r2SCAN-L run on MgB₇ (Imma, orthorhombic), element: B finished: mean shielding of ¹¹B = 97 ppm, spread of ¹¹B's shielding between its sites = 66.4 ppm